Relaxed structures from a DFT study of Cu(P(CH3)3)Cp adsorbed on Al-terminated θ-CuAl2(001) precovered with 16.4 H per nm²

They can include metastable forms and reference structures, such as a clean host or a free molecule. Learned potentials proposed many of the starting structures, and made any amorphous part.

A slab (Al80C8Cu31H44P), relaxed in rev-vdW-DF2 with the first 60 atoms held:
164
Lattice="13.5152 0 0 0 13.5152 0 0 0 27.5" pbc="T T F"
Al 2.275 0.068 6
Al 5.474 0.428 6
Al 13.447 2.275 6
Al 3.131 2.635 6
Al 7.681 2.771 6
Al 10.88 3.131 6
Al 5.338 4.978 6
Al 8.537 5.338 6
Al 13.087 5.474 6
Al 2.771 5.834 6
Al 10.744 7.681 6
Al 0.428 8.041 6
Al 4.978 8.177 6
Al 8.177 8.537 6
Al 2.635 10.384 6
Al 5.834 10.744 6
Al 10.384 10.88 6
Al 0.068 11.24 6
Al 8.041 13.087 6
Al 11.24 13.447 6
Cu 0 0 7.218
Cu 9.461 1.352 7.218
Cu 5.406 2.703 7.218
Cu 1.352 4.055 7.218
Cu 10.812 5.406 7.218
Cu 6.758 6.758 7.218
Cu 2.703 8.109 7.218
Cu 12.164 9.461 7.218
Cu 8.109 10.812 7.218
Cu 4.055 12.164 7.218
Al 3.987 0.924 8.435
Al 7.186 1.284 8.435
Al 11.736 1.419 8.435
Al 1.419 1.779 8.435
Al 9.393 3.627 8.435
Al 12.591 3.987 8.435
Al 3.627 4.122 8.435
Al 6.826 4.482 8.435
Al 1.284 6.33 8.435
Al 4.482 6.69 8.435
Al 9.033 6.826 8.435
Al 12.232 7.186 8.435
Al 6.69 9.033 8.435
Al 9.889 9.393 8.435
Al 0.924 9.529 8.435
Al 4.122 9.889 8.435
Al 12.096 11.736 8.435
Al 1.779 12.096 8.435
Al 6.33 12.232 8.435
Al 9.529 12.591 8.435
Cu 0 0 9.653
Cu 9.461 1.352 9.653
Cu 5.406 2.703 9.653
Cu 1.352 4.055 9.653
Cu 10.812 5.406 9.653
Cu 6.758 6.758 9.653
Cu 2.703 8.109 9.653
Cu 12.164 9.461 9.653
Cu 8.109 10.812 9.653
Cu 4.055 12.164 9.653
Al 11.187 13.369 10.716
Al 2.312 0.15 10.753
Al 13.462 2.332 10.823
Al 3.11 2.642 10.819
Al 7.696 2.813 10.799
Al 0.435 8.04 10.848
Al 2.616 10.338 10.824
Al 5.813 10.66 10.809
Al 10.393 10.854 10.841
Al 5.44 0.416 10.871
Al 5.34 4.96 10.871
Al 8.583 5.373 10.881
Al 13.085 5.487 10.874
Al 2.755 5.846 10.882
Al 10.738 7.683 10.868
Al 4.957 8.095 10.883
Al 8.108 8.542 10.865
Al 13.443 11.23 10.902
Al 8.021 13.073 10.889
Al 10.706 3.231 10.964
Cu 13.514 0.03 12.042
Cu 9.465 1.288 12.113
Cu 5.384 2.659 12.106
Cu 1.328 4.084 12.127
Cu 10.82 5.478 12.122
Cu 6.752 6.608 12.127
Cu 12.166 9.377 12.149
Cu 8.105 10.819 12.121
Cu 4.03 12.129 12.123
Cu 2.724 8.092 12.16
Al 1.704 11.976 12.793
Al 11.76 1.548 12.86
Al 7.15 1.334 13.097
Al 3.658 4.03 13.109
H 7.411 7.642 13.13
Al 9.814 9.396 13.084
Al 6.22 12.143 13.129
Al 4.073 0.845 13.358
Al 12.613 4.269 13.363
Al 6.573 4.436 13.427
Al 1.591 6.226 13.431
Al 4.642 6.989 13.418
Al 0.85 9.197 13.404
Al 3.862 9.949 13.401
Al 9.421 12.621 13.354
H 13.026 0.384 13.514
H 8.279 4.084 13.491
Al 8.93 6.414 13.499
Al 11.904 7.197 13.509
H 2.388 1.209 13.596
H 0.072 6.962 13.637
H 5.468 9.294 13.566
H 11.1 12.271 13.585
H 4.037 5.434 13.902
H 9.47 8.018 13.938
H 12.141 2.688 14.014
Al 9.178 2.764 14.047
H 1.279 10.873 13.954
H 6.743 13.487 14.023
Al 1.627 2.652 14.088
Al 7.005 9.787 14.077
Al 11.843 10.823 14.078
H 7.673 2.043 14.601
H 3.169 3.287 14.611
H 10.313 10.173 14.583
H 6.222 11.279 14.634
H 12.825 4.885 14.838
H 4.548 0.688 14.889
H 1.971 5.883 14.946
H 4.995 7.427 14.912
H 8.931 12.771 14.881
H 6.122 4.516 14.961
H 8.645 5.953 15.001
H 11.536 7.539 15.032
H 0.891 8.858 15.043
H 3.349 9.979 15.014
H 10.035 3.065 15.347
H 0.775 2.357 15.394
H 7.558 9.124 15.411
H 12.656 11.133 15.41
H 2.542 12.909 15.425
H 0.76 12.794 15.665
Cu 2.137 9.358 16.125
C 1.734 12.847 16.171
H 3.4 7.061 16.264
H 1.768 0.245 16.785
H 0.767 7.143 16.869
C 2.95 7.617 17.082
P 1.997 11.356 17.203
H 4.376 11.807 17.282
C 1.563 7.652 17.412
C 3.572 11.794 18.032
H 13.253 11.424 18.082
C 3.662 8.145 18.203
H 4.745 8.247 18.262
C 0.735 11.598 18.509
H 3.504 12.786 18.504
C 1.449 8.187 18.746
H 3.813 11.035 18.786
H 0.786 12.621 18.912
C 2.731 8.477 19.217
H 0.512 8.329 19.281
H 0.901 10.872 19.314
H 2.976 8.907 20.187

A slab (Al80C8Cu31H44P), relaxed in rev-vdW-DF2 with the first 60 atoms held:
164
Lattice="13.5152 0 0 0 13.5152 0 0 0 27.5" pbc="T T F"
Al 2.275 0.068 6
Al 5.474 0.428 6
Al 13.447 2.275 6
Al 3.131 2.635 6
Al 7.681 2.771 6
Al 10.88 3.131 6
Al 5.338 4.978 6
Al 8.537 5.338 6
Al 13.087 5.474 6
Al 2.771 5.834 6
Al 10.744 7.681 6
Al 0.428 8.041 6
Al 4.978 8.177 6
Al 8.177 8.537 6
Al 2.635 10.384 6
Al 5.834 10.744 6
Al 10.384 10.88 6
Al 0.068 11.24 6
Al 8.041 13.087 6
Al 11.24 13.447 6
Cu 0 0 7.218
Cu 9.461 1.352 7.218
Cu 5.406 2.703 7.218
Cu 1.352 4.055 7.218
Cu 10.812 5.406 7.218
Cu 6.758 6.758 7.218
Cu 2.703 8.109 7.218
Cu 12.164 9.461 7.218
Cu 8.109 10.812 7.218
Cu 4.055 12.164 7.218
Al 3.987 0.924 8.435
Al 7.186 1.284 8.435
Al 11.736 1.419 8.435
Al 1.419 1.779 8.435
Al 9.393 3.627 8.435
Al 12.591 3.987 8.435
Al 3.627 4.122 8.435
Al 6.826 4.482 8.435
Al 1.284 6.33 8.435
Al 4.482 6.69 8.435
Al 9.033 6.826 8.435
Al 12.232 7.186 8.435
Al 6.69 9.033 8.435
Al 9.889 9.393 8.435
Al 0.924 9.529 8.435
Al 4.122 9.889 8.435
Al 12.096 11.736 8.435
Al 1.779 12.096 8.435
Al 6.33 12.232 8.435
Al 9.529 12.591 8.435
Cu 0 0 9.653
Cu 9.461 1.352 9.653
Cu 5.406 2.703 9.653
Cu 1.352 4.055 9.653
Cu 10.812 5.406 9.653
Cu 6.758 6.758 9.653
Cu 2.703 8.109 9.653
Cu 12.164 9.461 9.653
Cu 8.109 10.812 9.653
Cu 4.055 12.164 9.653
Al 8.473 5.21 10.695
Al 2.312 0.122 10.809
Al 5.46 0.454 10.805
Al 3.174 2.608 10.817
Al 10.708 3.187 10.769
Al 10.731 7.71 10.803
Al 8.06 8.605 10.832
Al 2.53 10.332 10.755
Al 5.83 10.674 10.78
Al 10.388 10.962 10.834
Al 11.244 13.452 10.796
Al 0.187 2.205 10.889
Al 7.681 2.684 10.864
Al 5.308 4.933 10.871
Al 13.147 5.57 10.861
Al 2.782 5.828 10.869
Al 0.465 8.076 10.905
Al 4.981 8.122 10.854
Al 13.423 11.279 10.893
Al 8.024 13.092 10.856
H 12.19 2.767 11.624
Cu 9.482 1.277 12.111
Cu 5.5 2.648 12.121
Cu 1.407 4.049 12.141
Cu 10.877 5.45 12.113
Cu 6.738 6.621 12.069
Cu 12.082 9.491 12.099
Cu 8.123 10.867 12.119
Cu 4.01 12.088 12.074
Cu 0.07 0.055 12.183
Cu 2.763 8.042 12.157
Al 8.99 6.968 12.775
Al 1.685 11.801 12.792
H 13.298 8.755 12.869
Al 4.265 9.866 13.017
Al 6.249 12.325 13.009
Al 12.637 3.919 13.095
Al 3.632 3.991 13.12
Al 9.835 9.508 13.14
Al 9.852 3.413 13.292
Al 6.696 4.456 13.303
Al 12.163 7.283 13.314
H 4.529 13.055 13.269
Al 11.556 1.031 13.404
Al 7.393 1.573 13.424
Al 1.306 1.915 13.444
Al 1.629 6.171 13.434
Al 4.662 6.902 13.409
Al 9.281 12.667 13.394
H 10.008 5.64 13.461
H 7.272 7.175 13.451
H 2.798 1.058 13.578
H 12.931 13.345 13.613
H 5.68 9.224 13.736
H 10.977 12.371 13.715
H 8.385 4.091 13.759
H 4.16 5.344 13.914
H 0.036 6.525 13.879
H 6.789 0.067 13.959
Al 4.376 1.531 13.964
H 9.389 8.064 14.003
Al 11.863 10.947 14.029
H 1.34 10.763 14.069
Al 1.998 9.132 14.194
Al 7.08 10.079 14.183
H 3.675 3.088 14.57
H 3.501 9.928 14.611
H 10.348 10.211 14.634
H 6.144 11.472 14.566
H 6.31 4.737 14.842
H 11.542 7.551 14.784
H 7.612 2.139 14.921
H 4.787 7.452 14.914
H 8.785 12.66 14.929
H 2.12 5.926 14.953
H 11.164 1.16 15.065
Cu 11.568 2.832 15.066
H 12.741 11.105 15.343
H 4.817 0.944 15.383
C 1.169 1.979 15.525
H 1.235 8.625 15.495
H 7.647 9.449 15.531
H 2.154 2.468 15.61
H 8.355 5.094 15.694
H 9.784 6.193 15.733
H 1.744 13.311 15.7
C 1.065 0.6 15.988
C 0.076 2.698 16.205
H 0.09 3.78 16.344
C 9.231 5.412 16.276
P 10.344 4.002 16.627
C 13.487 0.472 16.815
C 12.907 1.765 16.996
H 8.48 2.513 16.981
H 8.879 5.829 17.232
H 12.027 5.605 17.312
H 13.118 13.063 17.256
C 9.275 2.908 17.632
H 12.099 1.971 17.696
C 11.472 4.81 17.832
H 9.85 2.058 18.024
H 12.19 4.103 18.264
H 8.825 3.466 18.466
H 10.878 5.263 18.639

A slab (Al80C8Cu31H44P), relaxed in rev-vdW-DF2 with the first 60 atoms held:
164
Lattice="13.5152 0 0 0 13.5152 0 0 0 27.5" pbc="T T F"
Al 2.275 0.068 6
Al 5.474 0.428 6
Al 13.447 2.275 6
Al 3.131 2.635 6
Al 7.681 2.771 6
Al 10.88 3.131 6
Al 5.338 4.978 6
Al 8.537 5.338 6
Al 13.087 5.474 6
Al 2.771 5.834 6
Al 10.744 7.681 6
Al 0.428 8.041 6
Al 4.978 8.177 6
Al 8.177 8.537 6
Al 2.635 10.384 6
Al 5.834 10.744 6
Al 10.384 10.88 6
Al 0.068 11.24 6
Al 8.041 13.087 6
Al 11.24 13.447 6
Cu 0 0 7.218
Cu 9.461 1.352 7.218
Cu 5.406 2.703 7.218
Cu 1.352 4.055 7.218
Cu 10.812 5.406 7.218
Cu 6.758 6.758 7.218
Cu 2.703 8.109 7.218
Cu 12.164 9.461 7.218
Cu 8.109 10.812 7.218
Cu 4.055 12.164 7.218
Al 3.987 0.924 8.435
Al 7.186 1.284 8.435
Al 11.736 1.419 8.435
Al 1.419 1.779 8.435
Al 9.393 3.627 8.435
Al 12.591 3.987 8.435
Al 3.627 4.122 8.435
Al 6.826 4.482 8.435
Al 1.284 6.33 8.435
Al 4.482 6.69 8.435
Al 9.033 6.826 8.435
Al 12.232 7.186 8.435
Al 6.69 9.033 8.435
Al 9.889 9.393 8.435
Al 0.924 9.529 8.435
Al 4.122 9.889 8.435
Al 12.096 11.736 8.435
Al 1.779 12.096 8.435
Al 6.33 12.232 8.435
Al 9.529 12.591 8.435
Cu 0 0 9.653
Cu 9.461 1.352 9.653
Cu 5.406 2.703 9.653
Cu 1.352 4.055 9.653
Cu 10.812 5.406 9.653
Cu 6.758 6.758 9.653
Cu 2.703 8.109 9.653
Cu 12.164 9.461 9.653
Cu 8.109 10.812 9.653
Cu 4.055 12.164 9.653
Al 11.189 13.371 10.715
Al 2.312 0.147 10.758
Al 13.468 2.328 10.827
Al 3.108 2.641 10.819
Al 7.698 2.815 10.796
Al 2.623 10.34 10.823
Al 5.813 10.66 10.808
Al 10.394 10.855 10.837
Al 5.447 0.418 10.863
Al 5.332 4.968 10.865
Al 8.582 5.371 10.876
Al 13.081 5.488 10.864
Al 2.744 5.854 10.888
Al 10.735 7.682 10.865
Al 0.438 8.047 10.869
Al 4.955 8.098 10.884
Al 8.109 8.543 10.868
Al 13.439 11.227 10.914
Al 8.028 13.075 10.888
Al 10.71 3.229 10.962
Cu 0.004 0.017 12.05
Cu 9.464 1.292 12.112
Cu 5.39 2.677 12.095
Cu 1.326 4.092 12.124
Cu 10.812 5.478 12.118
Cu 6.754 6.608 12.124
Cu 12.158 9.382 12.144
Cu 8.117 10.826 12.119
Cu 4.029 12.134 12.126
Cu 2.728 8.106 12.183
Al 1.702 11.949 12.813
Al 11.764 1.547 12.857
Al 7.144 1.343 13.094
Al 3.657 4.039 13.102
H 7.427 7.659 13.103
Al 9.827 9.419 13.1
Al 6.228 12.153 13.11
Al 4.056 0.871 13.306
Al 12.609 4.279 13.366
Al 6.574 4.442 13.429
Al 1.595 6.236 13.447
Al 4.648 6.986 13.409
Al 0.831 9.181 13.421
Al 3.888 9.968 13.442
Al 9.416 12.631 13.358
H 13.024 0.382 13.517
H 8.28 4.089 13.503
Al 8.929 6.419 13.497
H 0.013 6.823 13.538
Al 11.882 7.214 13.507
H 5.498 9.292 13.54
H 2.375 1.214 13.592
H 11.092 12.287 13.572
H 4.016 5.444 13.907
H 9.473 8.029 13.933
H 12.14 2.687 14.008
Al 9.179 2.763 14.046
H 1.364 10.826 14.002
H 6.742 13.491 14.02
Al 1.619 2.663 14.078
Al 7.019 9.793 14.07
Al 11.868 10.859 14.068
H 7.668 2.044 14.601
H 3.166 3.292 14.602
H 10.343 10.195 14.595
H 6.233 11.286 14.618
H 4.573 0.787 14.823
H 12.812 4.845 14.86
H 5.006 7.426 14.897
H 8.929 12.778 14.888
H 6.116 4.515 14.962
H 1.941 5.885 14.969
H 8.633 5.972 15.001
H 11.514 7.519 15.034
H 0.656 8.726 14.953
H 3.555 10.075 15.133
H 0.79 2.352 15.397
H 10.027 3.055 15.355
H 7.561 9.14 15.415
H 12.712 11.219 15.37
H 2.492 13.011 15.367
H 2.994 7.252 16.099
H 5.367 12.8 16.37
C 2.177 13.056 16.419
H 1.158 12.649 16.498
H 2.184 0.592 16.743
Cu 3.388 9.915 16.841
C 3.159 7.83 17.003
H 5.407 7.851 17.186
P 3.311 12.032 17.416
C 4.924 12.889 17.37
H 4.816 0.441 17.617
C 4.439 8.131 17.596
H 1.069 8.228 17.706
C 2.14 8.322 17.871
H 5.595 12.407 18.094
C 4.197 8.798 18.814
C 2.777 8.908 18.989
C 2.734 12.361 19.122
H 1.716 11.969 19.248
H 2.736 13.443 19.32
H 4.955 9.165 19.503
H 2.277 9.385 19.829
H 3.395 11.856 19.839

A slab (Al80C8Cu31H44P), relaxed in rev-vdW-DF2 with the first 60 atoms held:
164
Lattice="13.5152 0 0 0 13.5152 0 0 0 27.5" pbc="T T F"
Al 2.275 0.068 6
Al 5.474 0.428 6
Al 13.447 2.275 6
Al 3.131 2.635 6
Al 7.681 2.771 6
Al 10.88 3.131 6
Al 5.338 4.978 6
Al 8.537 5.338 6
Al 13.087 5.474 6
Al 2.771 5.834 6
Al 10.744 7.681 6
Al 0.428 8.041 6
Al 4.978 8.177 6
Al 8.177 8.537 6
Al 2.635 10.384 6
Al 5.834 10.744 6
Al 10.384 10.88 6
Al 0.068 11.24 6
Al 8.041 13.087 6
Al 11.24 13.447 6
Cu 0 0 7.218
Cu 9.461 1.352 7.218
Cu 5.406 2.703 7.218
Cu 1.352 4.055 7.218
Cu 10.812 5.406 7.218
Cu 6.758 6.758 7.218
Cu 2.703 8.109 7.218
Cu 12.164 9.461 7.218
Cu 8.109 10.812 7.218
Cu 4.055 12.164 7.218
Al 3.987 0.924 8.435
Al 7.186 1.284 8.435
Al 11.736 1.419 8.435
Al 1.419 1.779 8.435
Al 9.393 3.627 8.435
Al 12.591 3.987 8.435
Al 3.627 4.122 8.435
Al 6.826 4.482 8.435
Al 1.284 6.33 8.435
Al 4.482 6.69 8.435
Al 9.033 6.826 8.435
Al 12.232 7.186 8.435
Al 6.69 9.033 8.435
Al 9.889 9.393 8.435
Al 0.924 9.529 8.435
Al 4.122 9.889 8.435
Al 12.096 11.736 8.435
Al 1.779 12.096 8.435
Al 6.33 12.232 8.435
Al 9.529 12.591 8.435
Cu 0 0 9.653
Cu 9.461 1.352 9.653
Cu 5.406 2.703 9.653
Cu 1.352 4.055 9.653
Cu 10.812 5.406 9.653
Cu 6.758 6.758 9.653
Cu 2.703 8.109 9.653
Cu 12.164 9.461 9.653
Cu 8.109 10.812 9.653
Cu 4.055 12.164 9.653
Al 4.998 8.268 10.735
Al 2.282 0.133 10.753
Al 3.13 2.605 10.834
Al 8.524 5.267 10.821
Al 13.104 5.529 10.822
Al 2.561 10.375 10.761
Al 5.857 10.746 10.847
Al 11.228 13.421 10.829
Al 5.412 0.466 10.851
Al 13.361 2.242 10.871
Al 7.661 2.715 10.864
Al 10.76 3.15 10.889
Al 5.285 4.946 10.857
Al 10.729 7.713 10.888
Al 0.439 8.06 10.881
Al 8.123 8.59 10.853
Al 10.379 10.834 10.866
Al 13.438 11.246 10.869
Al 8.007 13.07 10.895
Al 2.571 5.869 10.958
Cu 9.413 1.224 12.103
Cu 5.426 2.694 12.135
Cu 1.284 3.935 12.104
Cu 10.802 5.466 12.095
Cu 6.714 6.67 12.079
Cu 2.701 8.17 12.066
Cu 8.131 10.831 12.133
Cu 4.015 12.011 12.127
Cu 13.435 13.497 12.138
Cu 12.198 9.411 12.184
Al 1.694 11.966 12.787
H 10.188 2.352 12.901
Al 4.381 6.649 12.851
Al 12.447 3.935 13.014
Al 3.492 4.029 13.128
Al 8.959 6.919 13.059
Al 6.238 12.26 13.107
H 7.233 7.51 13.333
H 4.544 13.04 13.253
Al 11.594 1.065 13.431
Al 7.343 1.603 13.429
Al 1.202 1.728 13.358
Al 6.633 4.508 13.367
Al 12.082 7.222 13.388
Al 10.03 9.723 13.407
Al 3.921 9.79 13.394
H 10.819 12.091 13.443
H 8.259 3.888 13.493
Al 0.91 9.12 13.473
Al 12.431 11.537 13.528
Al 9.237 12.676 13.491
H 2.783 1.056 13.571
H 0.274 6.8 13.657
H 5.52 9.183 13.676
H 1.181 10.832 13.896
H 6.727 0.074 13.959
Al 4.308 1.645 14.024
H 12.154 2.598 13.968
H 4.041 5.431 13.996
H 9.495 8.187 13.976
Al 9.686 4.562 14.092
Al 0.921 5.284 14.103
Al 7.01 9.886 14.082
H 12.891 4.688 14.544
H 3.506 3.138 14.598
H 8.865 6.006 14.565
H 6.152 11.339 14.587
H 11.214 0.513 14.888
H 0.808 2.009 14.895
H 7.565 2.121 14.93
H 6.234 4.767 14.897
H 11.571 7.218 14.913
H 10.249 10.277 14.899
H 8.704 12.689 14.999
H 1.079 8.783 15.104
H 12.767 11.501 15.091
H 2.675 12.955 15.07
H 4.783 0.996 15.399
H 10.258 3.853 15.392
H 7.608 9.252 15.409
H 1.731 5.347 15.464
H 3.22 6.645 15.487
H 5.783 7.55 15.53
Cu 2.732 9.214 15.644
H 1.018 12.555 15.67
C 2.071 12.7 15.954
C 3.618 7.406 16.152
C 5.013 7.76 16.27
H 4.992 12.04 16.543
H 2.139 0.027 16.659
P 2.732 11.18 16.717
C 2.989 7.777 17.385
C 4.333 11.764 17.379
C 5.227 8.318 17.536
H 1.98 7.5 17.686
H 6.177 8.695 17.909
H 0.63 10.771 17.851
H 4.815 10.963 17.951
H 4.177 12.649 18.014
C 3.995 8.327 18.224
C 1.642 11.043 18.183
H 1.6 12.006 18.715
H 2.014 10.261 18.854
H 3.841 8.689 19.24

A slab (Al80C8Cu31H44P), relaxed in rev-vdW-DF2 with the first 60 atoms held:
164
Lattice="13.5152 0 0 0 13.5152 0 0 0 27.5" pbc="T T F"
Al 2.275 0.068 6
Al 5.474 0.428 6
Al 13.447 2.275 6
Al 3.131 2.635 6
Al 7.681 2.771 6
Al 10.88 3.131 6
Al 5.338 4.978 6
Al 8.537 5.338 6
Al 13.087 5.474 6
Al 2.771 5.834 6
Al 10.744 7.681 6
Al 0.428 8.041 6
Al 4.978 8.177 6
Al 8.177 8.537 6
Al 2.635 10.384 6
Al 5.834 10.744 6
Al 10.384 10.88 6
Al 0.068 11.24 6
Al 8.041 13.087 6
Al 11.24 13.447 6
Cu 0 0 7.218
Cu 9.461 1.352 7.218
Cu 5.406 2.703 7.218
Cu 1.352 4.055 7.218
Cu 10.812 5.406 7.218
Cu 6.758 6.758 7.218
Cu 2.703 8.109 7.218
Cu 12.164 9.461 7.218
Cu 8.109 10.812 7.218
Cu 4.055 12.164 7.218
Al 3.987 0.924 8.435
Al 7.186 1.284 8.435
Al 11.736 1.419 8.435
Al 1.419 1.779 8.435
Al 9.393 3.627 8.435
Al 12.591 3.987 8.435
Al 3.627 4.122 8.435
Al 6.826 4.482 8.435
Al 1.284 6.33 8.435
Al 4.482 6.69 8.435
Al 9.033 6.826 8.435
Al 12.232 7.186 8.435
Al 6.69 9.033 8.435
Al 9.889 9.393 8.435
Al 0.924 9.529 8.435
Al 4.122 9.889 8.435
Al 12.096 11.736 8.435
Al 1.779 12.096 8.435
Al 6.33 12.232 8.435
Al 9.529 12.591 8.435
Cu 0 0 9.653
Cu 9.461 1.352 9.653
Cu 5.406 2.703 9.653
Cu 1.352 4.055 9.653
Cu 10.812 5.406 9.653
Cu 6.758 6.758 9.653
Cu 2.703 8.109 9.653
Cu 12.164 9.461 9.653
Cu 8.109 10.812 9.653
Cu 4.055 12.164 9.653
Al 11.192 13.365 10.709
Al 2.313 0.148 10.75
Al 13.458 2.332 10.806
Al 3.105 2.647 10.835
Al 7.694 2.815 10.797
Al 5.816 10.657 10.807
Al 10.394 10.853 10.835
Al 5.452 0.428 10.866
Al 5.328 4.964 10.868
Al 8.576 5.382 10.877
Al 13.078 5.483 10.871
Al 2.735 5.858 10.9
Al 10.726 7.682 10.869
Al 0.438 8.042 10.877
Al 4.951 8.087 10.896
Al 8.09 8.548 10.885
Al 2.64 10.337 10.854
Al 13.467 11.222 10.912
Al 8.028 13.08 10.883
Al 10.695 3.236 10.963
Cu 0.013 0.021 12.045
Cu 9.47 1.291 12.105
Cu 5.385 2.684 12.107
Cu 1.326 4.093 12.141
Cu 10.808 5.471 12.132
Cu 6.727 6.62 12.136
Cu 12.161 9.387 12.141
Cu 8.115 10.835 12.114
Cu 4.04 12.143 12.101
Cu 2.728 8.11 12.177
Al 11.776 1.55 12.831
Al 1.722 11.985 12.835
Al 7.162 1.379 13.124
Al 3.628 4.019 13.135
H 7.452 7.679 13.066
Al 9.821 9.424 13.099
Al 6.232 12.177 13.107
Al 4.076 0.846 13.324
H 8.222 4.166 13.438
Al 12.626 4.286 13.383
Al 0.844 9.217 13.411
Al 3.91 9.989 13.427
Al 9.414 12.636 13.354
H 13.041 0.391 13.514
Al 6.514 4.475 13.452
Al 1.622 6.264 13.491
Al 8.923 6.425 13.495
H -0.001 6.74 13.549
Al 4.639 7.034 13.478
Al 11.895 7.237 13.495
H 5.513 9.28 13.504
H 11.094 12.293 13.567
H 2.401 1.159 13.663
Al 9.209 2.896 13.921
H 4.056 5.435 13.891
H 9.482 8.031 13.929
H 12.144 2.673 14.003
H 1.339 10.858 14.005
H 6.816 13.494 14.009
Al 1.582 2.596 14.083
Al 7.008 9.826 14.073
Al 11.865 10.861 14.064
H 7.734 2.12 14.579
H 3.104 3.279 14.637
H 10.336 10.203 14.589
H 6.219 11.305 14.611
H 4.689 0.719 14.802
H 12.835 4.78 14.903
H 0.656 8.704 14.923
H 8.934 12.75 14.887
H 6.121 4.511 15.003
H 2.003 5.964 15.017
H 8.632 5.982 15.002
H 4.876 7.476 14.996
H 11.518 7.511 15.027
H 3.554 10.188 14.975
H 10.037 3.244 15.227
H 7.58 9.146 15.389
H 12.687 11.22 15.38
H 0.819 2.148 15.516
H 11.227 0.974 15.607
H 2.833 12.852 15.786
H 12.008 3.756 16.619
C 11.165 0.671 16.662
H 3.756 1.735 16.666
H 11.374 13.109 16.722
C 2.592 13.316 16.74
H 10.147 0.874 17.026
Cu 0.975 1.25 16.98
C 3.09 1.072 17.212
P 12.42 1.582 17.627
C 11.87 3.321 17.618
H 1.353 11.757 17.747
C 1.849 12.724 17.789
H 10.81 3.401 17.904
H 12.488 3.891 18.327
C 2.643 1.242 18.551
C 1.894 0.089 18.91
H 2.869 2.09 19.194
C 12.06 1.041 19.338
H 12.258 13.48 19.433
H 11.006 1.24 19.586
H 1.411 13.434 19.869
H 12.708 1.58 20.041
